First-principles data

We ran DFT (r2SCAN) on a neutral Fe-on-La antisite defect in La2FeZnO6 (lanthanum iron zinc oxide) (#148) (supercell of 40 atoms) and found that its net spin moment of the cell is 21 μB and its largest spin moment on one atom is 4.014 μB.
We ran hybrid DFT (HSE06) on FrNaH2 (francium sodium hydride) (#129) and found that its lattice constant a is 4.560 Å, its lattice constant c is 9.091 Å, its density is 4.357 g/cm³, its mean distance to the nearest neighbour is 2.535 Å and its shortest distance between two atoms is 2.275 Å.
We ran DFT (r2SCAN) on a neutral Zn-on-V antisite in VZn7 (Fm-3m) (32-atom cell, V-rich) (remark: doubtful: the cells may be in different spin or electronic states, so their differences needn't come from the stated change) and found that its formation energy is 0.70 eV.
We ran PET-OMat-S (machine-learned potential) on the (010) facet of La5Sn2Ge (lanthanum tin germanide) (#55) (film 12.7 angstroms in thickness) and found that its surface energy is 0.79 J/m2.
We ran hybrid DFT (HSE06) on a neutral Ba vacancy (3-fold site) in Ba8RhAu4 (R-3m) (26-atom cell, from the pure elements) (remark: doubtful: it includes the strain energy of another functional's geometry) and found that its formation energy is 1.30 eV.
We ran DFT (r2SCAN) on a Ga atom occupying a Mg lattice site (site 3 of 3) in ordered Mg0.375Cd0.25Zn0.375S (#6) (substitution level 1/6) and found that its lattice constant a is 6.888 Å, its lattice constant b is 3.970 Å, its lattice constant c is 13.01 Å, its mean distance from the doped site to its 4 nearest neighbours is 2.448 Å and its change in volume per atom is 0.384 %.
When the (100) surface of Ti2Nb5Mo (I4/mmm) (9.1 Å film) is calculated with rev-vdW-DF2 (remark: doubtful: it includes the strain energy of another functional's geometry), the surface energy is 2.29 J/m2.
We ran DFT (PBEsol) on the (010) surface of Sr5AgO6 (C2/m) (10.5 Å film) and found that its work function is 2.50 eV.
When the (001) facet of CrNi2 intermetallic (#139) (film 5.3 angstroms in thickness) is calculated with hybrid DFT (HSE06) (remark: doubtful: it includes the strain energy of another functional's geometry), the surface energy is 2.14 J/m2.
We ran DFT (r2SCAN) on a Hf atom occupying a vanadium lattice site (6-fold site) in V7Ni6 intermetallic (#166) (substitution level 1/28) and found that its density of states within about 0.4 eV of the Fermi level is 1.181 states/eV per atom.
We ran DFT (r2SCAN) on the (11-20) SnGe8C surface (#160) (film 5.9 angstroms in thickness) and found that its density of states within about 0.2 eV of the Fermi level is 0.232 states/eV per atom.
We ran SOGGA on P substituting for N (site 1 of 4) in Sc7AlN8 (Pmmm) (1 in 16) and found that its substitution energy is 3.14 eV.